Computed values

AlN, Sb-for-N substitution (Sb_N), charge +3, spin 3/2, about C3v symmetry, nucleus: Sb with 4 Al at 2.54 to 2.55 Å, part of the defect and with the most spin by HSE06 (remark: the ground state is unsure) => quadrupole coupling eQVzz/h of ¹²¹Sb 81.9 MHz, field-gradient asymmetry η 0.00, net spin on the atom (in its Voronoi cell) 1.325 electrons, net s spin on the atom (in its PAW sphere) 0.025 electrons, net p spin on the atom (in its PAW sphere) 0.990 electrons, net d spin on the atom (in its PAW sphere) 0.011 electrons
cubic Y2O3, Sb-for-Y substitution (Sb_Y), charge -3, spin 1/2, on the Y site with 6 O at a mean 2.28 Å, about C2 symmetry, nucleus: Sb with 2 O at 2.15 to 2.16 Å, part of the defect and with the most spin by DD-PBE0 on HSE06 geometries (remark: this charge is never the stable one; the sign means little, as η is near 1) => quadrupole coupling eQVzz/h of ¹²¹Sb 849 MHz